Computed values

Q: What does r2SCAN with spin–orbit coupling give for CoNbTe2 (P21/c)?
A: The orbital magnetic moment of cobalt with spins along [0.95 0 1] is 0.075 μ_B, the orbital magnetic moment of niobium with spins along [0.95 0 1] is -0.004 μ_B, the orbital magnetic moment of cobalt with spins along [−0.97 0 1] is 0.071 μ_B and the orbital magnetic moment of niobium with spins along [−0.97 0 1] is -0.008 μ_B.

Task: estimate the r2SCAN with spin–orbit coupling result for tetragonal Fe3Ti2 (I4/mmm).
Answer: Ti orbital moment for magnetization along the c axis -0.015 μ_B and mL(Ti) with spins along the a direction -0.017 μ_B

Task: estimate the r2SCAN with spin–orbit coupling result for tetragonal CrN (I4/m).
Answer: mL(Cr) with spins along the a direction -0.011 μ_B

Q: What does r2SCAN with spin–orbit coupling give for hexagonal GaMn2TiC2 (P63/mmc)?
A: The Mn orbital moment for magnetization along the c axis is 0.011 μ_B and the mL(Mn) with spins along the a direction is 0.017 μ_B.

Q: What does r2SCAN with spin–orbit coupling give for tetragonal Pt9Fe2Mo (P4/mmm)?
A: The Mo orbital moment for magnetization along the c axis is 0.026 μ_B, the Fe orbital moment for magnetization along the c axis is 0.057 μ_B, the mL(Mo) with spins along the a direction is 0.017 μ_B and the mL(Fe) with spins along the a direction is 0.073 μ_B.

Task: estimate the r2SCAN with spin–orbit coupling result for Y3CoRu2 (P4/mmm).
Answer: Ru orbital moment for magnetization along the c axis 0.004 μ_B

Task: estimate the r2SCAN with spin–orbit coupling result for trigonal Ag2Pt3Ni (P-3m1).
Answer: Ni orbital moment for magnetization along the c axis 0.044 μ_B and mL(Ni) with spins along the a direction 0.005 μ_B

Q: What does r2SCAN with spin–orbit coupling give for orthorhombic CoFe2B2 (Immm)?
A: The Fe orbital moment for magnetization along the b axis is 0.039 μ_B, the B orbital moment for magnetization along the b axis is -0.002 μ_B, the mL(Fe) with spins along the a direction is 0.046 μ_B and the mL(B) with spins along the a direction is -0.001 μ_B.

Q: What does r2SCAN with spin–orbit coupling give for hexagonal CrHfGe (P-62m)?
A: The Hf orbital moment for magnetization along the c axis is -0.038 μ_B and the mL(Hf) with spins along the a direction is -0.037 μ_B.

Q: What does r2SCAN with spin–orbit coupling give for rhombohedral Co6Nb7 (R-3m)?
A: The μ_orb of Co (spins ∥ [211]) is 0.060 μ_B.

Q: What does r2SCAN with spin–orbit coupling give for monoclinic Pt4Rh3Co2 (C2/m)?
A: The orbital magnetic moment of cobalt with spins along [1 0 −0.23] is 0.095 μ_B and the Co orbital moment for magnetization along the b axis is 0.076 μ_B.

Q: What does r2SCAN with spin–orbit coupling give for orthorhombic CuNiFe2 (Pmmm)?
A: The Fe orbital moment for magnetization along the b axis is 0.055 μ_B and the mL(Fe) with spins along the a direction is 0.049 μ_B.

Task: estimate the r2SCAN with spin–orbit coupling result for tetragonal ZnNiCo2C (P4/mmm).
Answer: Co orbital moment for magnetization along the c axis 0.050 μ_B

Task: estimate the r2SCAN with spin–orbit coupling result for tetragonal Fe2LiNaP2 (P4mm).
Answer: Fe orbital moment for magnetization along the c axis 0.045 μ_B and μ_orb of Fe (spins ∥ [1 −1 0]) 0.047 μ_B

Task: estimate the r2SCAN with spin–orbit coupling result for rhombohedral CoNaF6 (R-3m).
Answer: Co orbital moment for magnetization along the c axis 0.013 μ_B

Task: estimate the r2SCAN with spin–orbit coupling result for tetragonal PtCoV2 (P4/mmm).
Answer: Co orbital moment for magnetization along the c axis 0.031 μ_B, Pt orbital moment for magnetization along the c axis 0.016 μ_B and mL(Pt) with spins along the a direction 0.012 μ_B

Q: What does r2SCAN with spin–orbit coupling give for hexagonal GaIrFe (P-62m)?
A: The Ga orbital moment for magnetization along the c axis is -0.006 μ_B, the mL(Fe) with spins along the a direction is 0.089 μ_B and the mL(Ga) with spins along the a direction is -0.005 μ_B.

Q: What does r2SCAN with spin–orbit coupling give for tetragonal AlGaMnSe4 (I-4)?
A: The orbital magnetic moment of manganese with spins along [0.03 0.21 1] is 0.013 μ_B and the orbital magnetic moment of manganese with spins along [1 0.18 −0.02] is 0.011 μ_B.

Q: What does r2SCAN with spin–orbit coupling give for monoclinic Cu2Pd6Fe (C2/m)?
A: The orbital magnetic moment of iron with spins along [1 0 0.44] is 0.058 μ_B, the orbital magnetic moment of copper with spins along [1 0 0.44] is 0.003 μ_B and the Fe orbital moment for magnetization along the b axis is 0.064 μ_B.

Q: What does r2SCAN with spin–orbit coupling give for tetragonal Au6CuCr (P4/mmm)?
A: The Cr orbital moment for magnetization along the c axis is -0.030 μ_B and the mL(Cr) with spins along the a direction is -0.028 μ_B.

Q: What does r2SCAN with spin–orbit coupling give for orthorhombic MnSrBaS3 (Cmcm)?
A: The μ_orb of Mn (spins ∥ [140]) is 0.007 μ_B and the orbital magnetic moment of manganese with spins along [1 −0.03 0] is 0.007 μ_B.

Task: estimate the r2SCAN with spin–orbit coupling result for trigonal MoInMnF6 (P-31c).
Answer: Mn orbital moment for magnetization along the c axis 0.002 μ_B and μ_orb of Mn (spins ∥ [1 −1 0]) 0.002 μ_B

Task: estimate the r2SCAN with spin–orbit coupling result for orthorhombic Ni2CoB (Cmcm).
Answer: mL(Ni) with spins along the a direction 0.012 μ_B

Q: What does r2SCAN with spin–orbit coupling give for monoclinic IrNi6Fe2 (C2/m)?
A: The μ_orb of Fe (spins ∥ [101]) is 0.068 μ_B, the μ_orb of Ir (spins ∥ [101]) is 0.070 μ_B, the Fe orbital moment for magnetization along the b axis is 0.065 μ_B and the Ir orbital moment for magnetization along the b axis is 0.081 μ_B.